{"compound": "InGaZnO₄ (space group R3m) with 1.56% Br substitution on the O sublattice (7.7×10²⁰ cm⁻³)", "system": "crystal with Ga and Zn in separate layers, periodic array of neutral dopants, site beside 1 Ga and 3 Zn, at the undoped r2SCAN lattice, no spin-orbit coupling", "method": "r2SCAN", "remark": "not checked against measurements", "doping-induced valence band edge shift (aligned at the host cores) [eV]": -0.080, "VBM spectral weight [%]": 88, "fraction of the valence band edge state on bromine [%]": 1.2, "change in CBM energy due to doping, with the host atom cores as reference [eV]": -0.008, "spectral weight P_Km(k) of the conduction band edge state [%]": 98, "bromine character of the conduction band edge [%]": 0.5}
{"compound": "BAs (F-43m) with Se on 6.25% of the As sites (2.3×10²¹ cm⁻³)", "system": "periodic array of neutral dopants, at the undoped r2SCAN lattice, no spin-orbit coupling", "method": "r2SCAN", "remark": "not checked against measurements", "doping-induced valence band edge shift (aligned at the host cores) [eV]": -0.145, "VBM spectral weight [%]": 98, "fraction of the valence band edge state on selenium [%]": 2.8, "change in CBM energy due to doping, with the host atom cores as reference [eV]": -0.162, "spectral weight P_Km(k) of the conduction band edge state [%]": 97, "selenium character of the conduction band edge [%]": 7.1}
{"compound": "InGaZnO4 (R3m) with Sb on 11.1% of the Ga sites (1.4×10²¹ cm⁻³)", "system": "crystal with Ga and Zn in separate layers, periodic array of neutral dopants, at the undoped r2SCAN lattice, site symmetry m, no spin-orbit coupling", "method": "TASK on r2SCAN geometries", "remark": "not checked against measurements; another form is close in energy, and other methods may prefer it", "doping-induced valence band edge shift (aligned at the host cores) [eV]": 0.011, "VBM spectral weight [%]": 98, "fraction of the valence band edge state on antimony [%]": 0.1}
{"compound": "Se-doped SiGe (F-43m, 7.3×10²⁰ cm⁻³, 3.12% of Ge sites substituted)", "system": "ordered alloy, periodic array of neutral dopants, at the undoped r2SCAN lattice, no spin-orbit coupling", "method": "HSE06 on r2SCAN geometries", "remark": "not checked against measurements; its carriers are neither clearly free nor bound", "doping-induced valence band edge shift (aligned at the host cores) [eV]": -0.093, "VBM spectral weight [%]": 97, "fraction of the valence band edge state on selenium [%]": 1.7}
{"compound": "F-43m AlAs with [S_As] = 1.4×10²¹ cm⁻³ (6.25% of As sites)", "system": "periodic array of neutral dopants, at the undoped r2SCAN lattice, no spin-orbit coupling", "method": "HSE06 on r2SCAN geometries", "remark": "not checked against measurements", "doping-induced valence band edge shift (aligned at the host cores) [eV]": -0.110, "VBM spectral weight [%]": 94, "fraction of the valence band edge state on sulfur [%]": 1.6, "change in CBM energy due to doping, with the host atom cores as reference [eV]": -0.110, "spectral weight P_Km(k) of the conduction band edge state [%]": 97, "sulfur character of the conduction band edge [%]": 4.8}
{"compound": "F-43m AlAs with [Sn_Al] = 1.4×10²¹ cm⁻³ (6.25% of Al sites)", "system": "periodic array of neutral dopants, at the undoped r2SCAN lattice, no spin-orbit coupling", "method": "LAK on r2SCAN geometries", "remark": "not checked against measurements; its carriers are neither clearly free nor bound", "doping-induced valence band edge shift (aligned at the host cores) [eV]": -0.051, "VBM spectral weight [%]": 98, "fraction of the valence band edge state on tin [%]": 2.4, "VB edge exchange splitting (minority spin minus majority spin) [eV]": 0.011, "change in CBM energy due to doping, with the host atom cores as reference [eV]": -0.079, "spectral weight P_Km(k) of the conduction band edge state [%]": 99}
{"compound": "P-doped InAs (F-43m, 5.6×10²⁰ cm⁻³, 3.12% of As sites substituted)", "system": "periodic array of neutral dopants, at the undoped r2SCAN+rVV10 lattice, no spin-orbit coupling", "method": "HSE06 on r2SCAN geometries", "remark": "not checked against measurements", "doping-induced valence band edge shift (aligned at the host cores) [eV]": -0.012, "VBM spectral weight [%]": 100, "fraction of the valence band edge state on phosphorus [%]": 1.9, "change in CBM energy due to doping, with the host atom cores as reference [eV]": -0.001, "spectral weight P_Km(k) of the conduction band edge state [%]": 100, "phosphorus character of the conduction band edge [%]": 1.6}
{"compound": "AlP (F-43m) with C on 1.56% of the P sites (3.8×10²⁰ cm⁻³)", "system": "periodic array of neutral dopants, at the undoped r2SCAN lattice, no spin-orbit coupling", "method": "TASK on r2SCAN geometries", "remark": "not checked against measurements", "doping-induced valence band edge shift (aligned at the host cores) [eV]": 0.047, "VBM spectral weight [%]": 99, "fraction of the valence band edge state on carbon [%]": 1.6, "change in CBM energy due to doping, with the host atom cores as reference [eV]": 0.035, "spectral weight P_Km(k) of the conduction band edge state [%]": 100, "carbon character of the conduction band edge [%]": 0.3}
{"compound": "InGaZnO4 (R3m) with Tl on 6.25% of the Ga sites (7.7×10²⁰ cm⁻³)", "system": "crystal with Ga and Zn in separate layers, periodic array of neutral dopants, at the undoped r2SCAN lattice, no spin-orbit coupling", "method": "r2SCAN", "remark": "not checked against measurements", "doping-induced valence band edge shift (aligned at the host cores) [eV]": 0.017, "VBM spectral weight [%]": 97, "fraction of the valence band edge state on thallium [%]": 0.1, "change in CBM energy due to doping, with the host atom cores as reference [eV]": -0.099, "spectral weight P_Km(k) of the conduction band edge state [%]": 97, "thallium character of the conduction band edge [%]": 5.5}
{"compound": "2H-WS₂:Te (P63/mmc, 6.25% S-site substitution, [Te] = 2.3×10²¹ cm⁻³)", "system": "bulk layered crystal, periodic array of neutral dopants, at the undoped r2SCAN+rVV10 lattice, no spin-orbit coupling", "method": "LAK on r2SCAN+rVV10 geometries", "remark": "not checked against measurements", "doping-induced valence band edge shift (aligned at the host cores) [eV]": 0.053, "VBM spectral weight [%]": 96, "fraction of the valence band edge state on tellurium [%]": 1.4, "change in CBM energy due to doping, with the host atom cores as reference [eV]": -0.053, "spectral weight P_Km(k) of the conduction band edge state [%]": 94, "tellurium character of the conduction band edge [%]": 4.2}
{"compound": "InAs (F-43m) with N on 3.12% of the As sites (5.6×10²⁰ cm⁻³)", "system": "periodic array of neutral dopants, at the undoped r2SCAN+rVV10 lattice, no spin-orbit coupling", "method": "r2SCAN", "remark": "not checked against measurements; the doped cell's gap is inverted; the doped cell is a semimetal", "doping-induced valence band edge shift (aligned at the host cores) [eV]": -0.029, "VBM spectral weight [%]": 95, "fraction of the valence band edge state on nitrogen [%]": 1.4, "change in CBM energy due to doping, with the host atom cores as reference [eV]": -0.304, "spectral weight P_Km(k) of the conduction band edge state [%]": 84, "nitrogen character of the conduction band edge [%]": 2.7}
{"compound": "monoclinic β polymorph of Ga₂O₃ (C2/m) with Ga-site P doping (site fraction 4.17%, dopant density 1.6×10²¹/cm³)", "system": "periodic array of neutral dopants, site beside 4 O, at the undoped r2SCAN lattice, site symmetry m, no spin-orbit coupling", "method": "HSE06 on r2SCAN geometries", "remark": "not checked against measurements; another form is close in energy, and other methods may prefer it", "doping-induced valence band edge shift (aligned at the host cores) [eV]": 0.012, "VBM spectral weight [%]": 78, "fraction of the valence band edge state on phosphorus [%]": 0.2}